Simulation summary

crystal & system & method & remark & result \\
\hline
gaseous ZnCl(iPr-amd)⁻ & doublet, anion of: chloro(N,N'-diisopropylacetamidinato)zinc & ωB97X-D3(BJ) & - & r(Zn-Cl) 2.332 angstrom; shortest centre–ligand Zn–N bond distance 2.149 angstrom; longest Zn–N distance from the central atom to a ligand 2.154 angstrom; minimum Cl-Zn-N angle 105 deg; max. bond angle Cl-Zn-N 106 deg; N–Zn–N interatomic angle 62 deg \\
gaseous ZnCl(NH2) & name: amidochlorozinc & ωB97X-D3(BJ) & - & r(Zn-Cl) 2.093 angstrom; r(Zn-N) 1.811 angstrom; Cl-Zn-N bond angle 176 deg \\
gaseous ZnCl(Me-amd)⁻ & doublet, anion of: chloro(N,N'-dimethylacetamidinato)zinc & ωB97X-D3(BJ) & - & r(Zn-Cl) 2.314 angstrom; distance from the zinc centre to a ligand nitrogen atom 2.154 angstrom; Cl-Zn-N bond angle 109 deg; N–Zn–N interatomic angle 62 deg \\
gaseous ZnCl2(NH3) & name: amminedichlorozinc & ωB97X-D3(BJ) & - & distance from the zinc centre to a ligand chlorine atom 2.144 angstrom; r(Zn-N) 2.121 angstrom; Cl–Zn–Cl interatomic angle 149 deg; minimum Cl-Zn-N angle 105 deg; max. bond angle Cl-Zn-N 106 deg \\
gaseous ZnCl(acac) & acac: acetylacetonato & PBE0-D3(BJ) & - & distance from the central Zn to the ligand Cl atom 2.101 angstrom; distance from the central Zn to the ligand O atom 1.911 angstrom; intrinsic atomic orbital charge on the central Zn 1.45 e; Bader partial charge on the Zn centre 1.26 e \\
the gas-phase abstraction ZnCl2 + SiH3 → ZnCl + SiH3Cl & - & ωB97X-D3(BJ) & - & r(Zn–Cl) of the reacting bond in the first reactant 2.08 angstrom; Mayer's bond order for the reacting zinc-chlorine bond in the first-listed reactant 1.10; Hirshfeld charge of Zn in the first reactant 0.56 e \\
gaseous ZnCl(O2CH)⁻ & doublet, anion of: chloro(formato)zinc & ωB97X-D3(BJ) & - & r(Zn-Cl) 2.279 angstrom; distance from the zinc centre to a ligand oxygen atom 2.229 angstrom; Cl-Zn-O bond angle 108 deg; O–Zn–O interatomic angle 60 deg \\
the transition state of the gas-phase abstraction ZnCl2 + CH3 → ZnCl + CH3Cl & doublet path & ωB97X-D3(BJ) & - & breaking Zn–Cl bond length 2.35 angstrom; Mayer bond order for the Zn-Cl bond being cleaved 0.68; C···Cl separation in the nascent bond 2.02 angstrom; Mayer bond index for the forming C-Cl bond 0.57 \\
gaseous ZnClBr & name: bromochlorozinc & ωB97X-D3(BJ) & - & r(Zn-Cl) 2.087 angstrom; r(Zn-Br) 2.216 angstrom; Br-Zn-Cl bond angle 180 deg \\
gaseous ZnCl(hfac)⁺ & doublet, cation of: chloro(hexafluoroacetylacetonato)zinc & ωB97X-D3(BJ) & - & r(Zn-Cl) 2.064 angstrom; distance from the zinc centre to a ligand oxygen atom 2.044 angstrom; Cl-Zn-O bond angle 137 deg; O–Zn–O interatomic angle 86 deg \\
gaseous ZnCl(dmp)⁻ & doublet, anion of: chloro(3-dimethylaminopropyl)zinc & ωB97X-D3(BJ) & the ion is at best metastable & r(Zn-Cl) 2.365 angstrom; distance from the zinc centre to a ligand carbon atom 2.061 angstrom; r(Zn-N) 2.375 angstrom; C-Zn-Cl bond angle 111 deg; C-Zn-N bond angle 85 deg; Cl-Zn-N bond angle 94 deg \\
product complex of the vapor-phase ligand redistribution CrO2Cl2 + Zn(C2H5)2 → CrO2(C2H5)Cl + Zn(C2H5)Cl & multiplicity = 1 & ωB97X-D3(BJ) & - & r(Zn–Cl) for the bond made in the reaction 2.14 angstrom; bond order (Mayer) of the Zn–Cl bond formed on going from reactants to products 0.94 \\
product complex of the vapor-phase ligand redistribution MoCl5 + Zn(C2H5)2 → Mo(C2H5)Cl4 + Zn(C2H5)Cl & doublet state & ωB97X-D3(BJ) & - & r(Zn–Cl) for the bond made in the reaction 2.37 angstrom; bond order (Mayer) of the Zn–Cl bond formed on going from reactants to products 0.44 \\